Computed values

ScW (P4/nmm) was studied in GGA-PBEsol (remark: without LO-TO splitting), where its ω$_{max}$(Γ) equals 242 1/cm.
Within PET-MAD-S 1.6 (machine-learned potential), InGa$_{2}$NAs$_{2}$ (Imm2) (remark: without LO-TO splitting) is found to have an ω$_{max}$(Γ) of 449 1/cm.
Within r²SCAN, YPdZn$_{4}$ (R3m) (remark: without LO-TO splitting) is found to have an ω$_{max}$(Γ) of 268 1/cm.
Ca$_{3}$AlO (Pm-3m) (-0.5% strain applied along the [110] axis) was studied in MACE-MPA-0 (machine-learned potential) (remark: without LO-TO splitting), where its ω$_{max}$(Γ) equals 263 1/cm.